Computed values

At the r2SCAN+rVV10 level, a film of orthorhombic La3TaO7 (110) on rhombohedral Bi2GeTe4 (0001) shows an ideal work of separation (W_sep) of 0.325 J/m2, a d_min (film–substrate) of 2.82 Å and an interface dipole barrier of -0.420 eV. According to r2SCAN+rVV10, a film of tetragonal AgGaSe2 (101) on cubic CdTe (110) has an ideal work of separation (W_sep) of 0.466 J/m2, a d_min (film–substrate) of 2.80 Å and an interface dipole barrier of -0.0149 eV. At the r2SCAN level, Ti3GeO8 (C222) shows a mass density of 4.26 g/cc, a formation energy with respect to competing phases of 30 meV/atom and an E_coh per atom of 6.31 eV per atom. At the r2SCAN+rVV10 with HSE06 band edges level, the orthorhombic Ag2SeO4 (011)/tetragonal AgInSe2 (110) interface shows a valence band lineup (Ag2SeO4 measured from AgInSe2) of -0.823 eV and a conduction band lineup (Ag2SeO4 measured from AgInSe2) of 0.329 eV. According to r2SCAN+rVV10, Fm-3m Au(111) on P43212 ZnP2(001) has a d_min (film–substrate) of 2.39 Å and an interface dipole barrier of 0.766 eV. According to r2SCAN+rVV10, C2/m NbAs2(001) on Pm-3m Ca3BiN(110), fit 2 (remark: this method failed a lab check: work of separation) has an ideal work of separation (W_sep) of 1.35 J/m2. According to r2SCAN+rVV10, a film of hexagonal Ta2AlC (0001) on cubic InSb (111)A has a d_min (film–substrate) of 2.86 Å. At the r2SCAN+rVV10 with HSE06 band edges level, 4H SiC (10-10) contacted by cubic Au (100) (remark: this method failed a lab check: a barrier's change between two metals on one substrate) shows an n-type Schottky barrier height of 1.86 eV and a p-type Schottky barrier height of 1.28 eV. At the r2SCAN level, a Fe3Hf gate on a-HfO2 (remark: a learned potential made the glass) shows a metal work function after separation from the dielectric of 3.65 eV and an unrelaxed work of adhesion of 3.40 J/m2. According to a dielectric-dependent hybrid + spin-orbit coupling, the β-AlxIn1−xGaO3 (x = 0.5)–β-AlInxGa1−xO3 (x = 0.5) heterointerface, (001) orientation, at the in-plane lattice constant of β-Ga2O3 (remark: this method failed a lab check: barrier for holes) has a valence band lineup (β-Al0.5In0.5GaO3 measured from β-AlIn0.5Ga0.5O3) of 0.156 eV. According to r2SCAN+rVV10, a film of cubic Li (110) on monoclinic NiPS3 (001) has a d_min (film–substrate) of 2.36 Å and an interface dipole barrier of -1.61 eV. At the r2SCAN+rVV10 with HSE06 band edges level, monolayer GaS on Bi(0001) (remark: this method failed a lab check: a barrier's change between two contacts, against spectra) shows an n-type Schottky barrier height of 0.422 eV and a p-type Schottky barrier height of 2.85 eV. At the r2SCAN+rVV10 with HSE06 band edges level, the V (110)–ML Bi2Se3 interface (remark: the sheet didn't stay whole; this method failed a lab check: a barrier's change between two contacts, against spectra) shows a p-type Schottky barrier height of 1.50 eV. At the r2SCAN+rVV10 with HSE06 band edges level, P21 Te2O5(100) on P41212 TeO2(100) shows a valence band lineup (Te2O5 measured from TeO2) of -1.02 eV and a conduction band lineup (Te2O5 measured from TeO2) of -1.81 eV. According to r2SCAN+rVV10, a film of tetragonal SrZnF4 (001) on hexagonal ZnO (11-20) has an ideal work of separation (W_sep) of 1.53 J/m2, a d_min (film–substrate) of 1.97 Å and an interface dipole barrier of 0.400 eV. According to r2SCAN+rVV10 with HSE06 band edges, the cubic GaAs (110)/tetragonal AlInP2 (100) [zincblende (110)] interface has a valence band lineup (GaAs measured from AlInP2) of 0.725 eV and a conduction band lineup (GaAs measured from AlInP2) of -0.156 eV. Experiment gives the interface of GaAs with In0.5Al0.5P a valence band offset of 0.62 eV (GaAs's edge is the higher) and a conduction band offset of 0.31 eV (In0.5Al0.5P's edge is the higher). At the r2SCAN+rVV10 level, Ir(001) on Ca-ended CaZrO3(010) (orthorhombic perovskite structure) (remark: this method failed a lab check: a work of adhesion's change between two substrates) shows a separation work of 1.49 J/m2, a work of adhesion Wad (at most 2γ_metal) of 1.49 J/m2 and a contact angle (CA) of 126 deg. According to r2SCAN+rVV10, the (112) face of Cu3SiTe4 (I-42m, No. 121) has a surface energy per unit area of 0.62 J/m2. At the HSE06 with spin-orbit coupling where it matters, averaged at 300 K, over all directions level, TlIn5S6 (P21/m, No. 11) shows an average hole effective mass (HSE06) of 0.52 m₀. At the r2SCAN+rVV10 level, a film of trigonal SrMg2Bi2 (0001) on cubic GeTe (111) shows an ideal work of separation (W_sep) of 0.553 J/m2, a d_min (film–substrate) of 2.69 Å and an interface dipole barrier of -0.685 eV. At the r2SCAN+rVV10 with HSE06 band edges level, rhombohedral Ag3AsSe3 (11-20) contacted by TiSi2 (021) (Cmcm) (remark: this method failed a lab check: a barrier's change between two metals on one substrate) shows an n-type Schottky barrier height of 1.07 eV and a p-type Schottky barrier height of 0.280 eV. At the r2SCAN+rVV10 level, a film of tetragonal TaNi2 (001) on cubic PbSe (100) (remark: this method failed a lab check: work of separation) shows an ideal work of separation (W_sep) of 1.99 J/m2. At the r2SCAN+rVV10 level, the corundum-structured In2O3 (0001)–Cu (001) interface shows an equilibrium interface separation deq of 1.37 Å. According to r2SCAN+rVV10, a film of tetragonal Sn (110) on rhombohedral Bi (0001), coincidence cell 3 has an ideal work of separation (W_sep) of 0.563 J/m2, a d_min (film–substrate) of 3.07 Å and a contact potential difference of 0.406 eV. According to r2SCAN+rVV10, a film of trigonal PtTe2 (0001) on monoclinic SrSiO3 (11-1) (remark: this method failed a lab check: work of separation) has an ideal work of separation (W_sep) of 0.314 J/m2. According to r2SCAN+rVV10, a film of cubic GaP (110) on rhombohedral Sr3V2O8 (01-12) has an ideal work of separation (W_sep) of 1.11 J/m2, a d_min (film–substrate) of 2.01 Å and an interface dipole barrier of 1.95 eV. According to r2SCAN+rVV10, the Sc2Si2O7 (111)–CuAu (101) interface (remark: this method failed a lab check: a work of adhesion's change between two substrates) has a separation work of 0.830 J/m2, a work of adhesion Wad (at most 2γ_metal) of 0.828 J/m2 and a contact angle (CA) of 114 deg. At the r2SCAN+rVV10 level, a film of hexagonal TiB2 (10-12) on tetragonal Cu2CdGeTe4 (001) (remark: this method failed a lab check: work of separation) shows an ideal work of separation (W_sep) of 2.30 J/m2. According to r2SCAN+rVV10 with HSE06 band edges, Cmc21 Bi2GeO5(100) on Pna21 MgGeN2(010) has a valence band lineup (Bi2GeO5 measured from MgGeN2) of -0.598 eV and a conduction band lineup (Bi2GeO5 measured from MgGeN2) of -1.23 eV. At the r2SCAN+rVV10 with HSE06 band edges level, the tetragonal Ca4As2O (001)/tetragonal ZrSiO4 (110) interface shows a valence band lineup (Ca4As2O measured from ZrSiO4) of 4.74 eV and a conduction band lineup (Ca4As2O measured from ZrSiO4) of 0.110 eV. At the r2SCAN+rVV10 with HSE06 band edges level, the cubic AlAs (110)/cubic MgAl2O4 (110) interface shows a valence band lineup (AlAs measured from MgAl2O4) of 3.80 eV and a conduction band lineup (AlAs measured from MgAl2O4) of -1.49 eV. According to r2SCAN+rVV10, a film of tetragonal Pb2ZrTiO6 (100) [perovskite (110)] on tetragonal CdSiAs2 (110) has an ideal work of separation (W_sep) of 1.03 J/m2, a d_min (film–substrate) of 1.65 Å and an interface dipole barrier of -1.70 eV.